r2SCAN run on SrIr2Al5 in Immm finished: magnetization M = 0.00 μB/atom
r2SCAN run on K2(H3PO4)(SeO4) in Pc, (100) surface plane finished: surface formation energy = 0.30 J/m^2
r2SCAN run on Ho2HfPt9 in P4/mmm finished: V/N = 16.6 Å3/atom
PBEsol run on GeSi2O6 in C2/c finished: mass density = 2.89 g cm⁻³, energy relative to competing phases = 47 meV per atom
r²SCAN+rVV10 run on K3Pt4Tl4 in I-43m finished: E_form = -0.23 eV atom⁻¹
the study of adsorption in BEEF-vdW (on RPBE's structures) run on MoSi2-type FeAl2 in I4/mmm, (001) surface plane finished: BEEF-vdW ensemble spread of the O* binding energy = 0.37 eV, BEEF-vdW ensemble spread of the N* binding energy = 0.33 eV, BEEF-vdW ensemble uncertainty in the adsorption energy difference between N and O = 0.27 eV
r2SCAN run on Hf2InGa2 in P4/mbm, (310) surface plane finished: electron work function = 4.05 eV
r2SCAN run on usovite (Ba2CaMgAl2F14) finished: G-modulus = 35 GPa, Young modulus = 90 GPa
r2SCAN run on Mo2PtP in C2/m finished: E_form = -0.34 eV atom⁻¹
r²SCAN+rVV10 run on Ca2InCl5 in Cmcm finished: V/N = 28.5 Å3/atom
r²SCAN+rVV10 run on TiSn7O16 in Pmmm finished: E_form = -2.12 eV atom⁻¹
PBEsol run on Co2Ta9S6 in P-62m finished: magnetization M = 0.00 μB/atom
r2SCAN run on oxyvanite (trivanadium pentoxide), neutral O vacancy, O-rich finished: energy of formation = 5.31 eV
r2SCAN run on HfTi2N3 in Immm finished: mass density = 8.49 g cm⁻³, energy relative to competing phases = 26 meV per atom, DOS at EF = 0.40 per eV per atom
r2SCAN run on Pt4Zn3Al in I4/mmm, (112) surface plane finished: electron work function = 4.56 eV
HSEsol run on In4Se3S2 in C2/m finished: mass density = 5.84 g cm⁻³, energy relative to competing phases = 85 meV per atom
PBEsol run on GaZr4N3 in P63/mmc finished: mass density = 7.19 g cm⁻³, energy relative to competing phases = 7 meV per atom, DOS at EF = 0.24 per eV per atom
r²SCAN+rVV10 run on CaLaAlO4 in I4mm finished: E_form = -3.54 eV atom⁻¹
r2SCAN run on CuPt2S4 in P2/m finished: E_form = -0.44 eV atom⁻¹
r²SCAN+rVV10 run on lithium hexafluoroniobate in R-3 finished: m*_DOS,e = 24.47 m₀, DOS effective mass md* for holes = 34.76 m₀, minimum CB to CB+1 separation ΔE_min around the CBM = 0.00 eV, smallest principal value of the conduction-band effective mass tensor = 15.94 m₀, largest principal value of the conduction-band effective mass tensor = 22.33 m₀, absolute CBM offset between spin channels = 0.00 eV
r2SCAN run on LaNbN2 in P4/nmm, (101) surface plane finished: surface formation energy = 0.89 J/m^2
r2SCAN run on BeGa2SiN4 in I-42m finished: E_form = -0.97 eV atom⁻¹
r2SCAN run on BaCd(SeO3)2 in Pnma finished: mass density = 5.16 g cm⁻³, energy relative to competing phases = 4 meV per atom, cohesive energy per atom = 4.11 eV atom⁻¹
HSE06 run on Al2CS in R-3m finished: calculated minimum direct energy gap = 3.97 eV
r2SCAN run on LaZrPt in P4/nmm finished: magnetization M = 0.00 μB/atom
r²SCAN+rVV10 run on NbO(AsO4) in P4/n finished: G-modulus = 58 GPa, Young modulus = 135 GPa
r2SCAN run on Co7Ni3 in Amm2 finished: maximum local magnetic moment = 2.02 μ_B, saturation magnetisation μ_0M_s = 1.64 T, abs((N_↑ − N_↓)/(N_↑ + N_↓)) at EF = 65 %, energy change from FM to the most stable non-FM ordering = 60 meV per magnetic atom
r²SCAN+U run on cobalt(II) pyrophosphate in P21/c finished: G-modulus = 56 GPa, Young modulus = 144 GPa
r2SCAN run on Ge2SiSe6 in I-42d finished: optical dielectric constant calculated with r2SCAN = 6.63
HSE06 run on c-boron monoarsenide finished: valence band complexity factor Nv*K* from HSE06 = 2.1, hole mass mh along the lowest-mass direction with the HSE06 hybrid functional = 0.33 m₀, largest principal hole effective mass (HSE06) = 0.33 m₀, minimum vertical separation between the two highest valence bands near the VBM (HSE06) = 0.00 eV, assured HSE06 complexity factor for holes = 2.1, assured HSE06 hole DOS effective mass = 0.55 m₀
r²SCAN+U run on Ni7UO2(BO4)2(BO3)2 in Pnnm (remark: the magnetic order is undecided) finished: maximum local magnetic moment = 1.69 μ_B, saturation magnetisation μ_0M_s = 0.00 T, energy change from FM to the most stable non-FM ordering = -1 meV per magnetic atom
r²SCAN+rVV10 run on CsHg2Br5 in P21/m, (001) surface plane (remark: about 0.3 eV more on a face of like energy) finished: electron affinity (semilocal DFT) = 4.44 eV, semilocal ionisation potential IP = E_vac − EV = 6.65 eV